| Formula | Space group | System | Functional | Remark | Result |
|---|---|---|---|---|---|
| TaWMoSi6 | Cm, #8 | neutral interstitial H atom, 27-atom cell, from the pure elements | DFT (r2SCAN) | - | ΔE_f 0.81 eV |
| SrLa2S2Se2 | Cc | P substituting for S (site 1 of 2), 25% P | hybrid DFT (HSE06) | doubtful: a missing or small moment may come from starting with too little spin, or none | calculated largest gap near E_F 1.336 eV; calculated electronic gap between occupied and empty levels 0.000 eV; net μ_spin per cell 0.000 μ_B; max. atomic spin moment m_s 0.000 μ_B |
| HfSnS4 | P2/m | La substituting for Hf, under +1.5% of biaxial strain in the (100) plane ({0001} on the underlying hexagonal axes), 1 in 4 | DFT (LDA) | doubtful: it includes the strain energy of another functional's geometry | substitution energy E_sub 0.57 eV |
| InCuGa2O4 | P-6m2 | - | DFT-PBE | - | calculated electronic gap between occupied and empty levels 0.000 eV |